Simulation summary

GaN(10-10), with one OH on each top Ga and one H on each top N by HSE06//r2SCAN+rVV10 (remark: a thin slab's edges, which may be those of its other face) => valence band maximum relative to the vacuum level -7.10 eV, conduction band minimum relative to the vacuum level -3.26 eV
monolayer WS2 by r2SCAN+rVV10 (remark: a thin slab's edges, which may be those of its other face) => valence band maximum relative to the vacuum level -5.95 eV, conduction band minimum relative to the vacuum level -3.98 eV
free-standing monolayer WSe2 (2H) under 2% biaxial tension by HSE06 (remark: such values missed their lab check) => valence band maximum relative to the vacuum level -5.56 eV
hydroxylated bixbyite In2O3(111), with 3.4 bridging OH per nm² by r2SCAN+rVV10 (remark: a thin slab's edges, which may be those of its other face) => valence band maximum relative to the vacuum level -5.77 eV, conduction band minimum relative to the vacuum level -4.00 eV